When LiMg2CdAlS5 in C2 is calculated with r²SCAN+rVV10, the magnetic moment per atom is 0.0 μ_B/atom.

We ran r²SCAN+rVV10 on ordered IrTe1.5Se1.5 (110) in Pmn2_1, #31 and found that its E_surf is 0.8 J/m2.

We ran r2SCAN meta-GGA on BaTa3W3N9 in P31m, #157 (remark: the magnetic order is undecided) and found that its magnetic moment per atom is 0.1 μ_B/atom.

We ran r2SCAN meta-GGA on Mg3Al2Ge3P8 in P-4, #81 and found that its bulk modulus B_0 is 76 GPa.